| Formula | Symmetry | Functional | Largest spin moment on one atom [μB] |
|---|---|---|---|
| Ba2CoB2O6 | R-3m | HSEsol | 2.731 |